Simulation summary

When the (111) face of L12 ZrIr3 (space group Pm-3m) (thickness t = 4.6 Å) is calculated with r2SCAN, the electron work function is 4.39 eV.